Computed values

YPt₇Al₄ (I4/mmm), compare: mixture by PBEsol against the same mixture relaxed again → E(compound) − E(competing-phase mixture) in PBEsol 44 meV atom⁻¹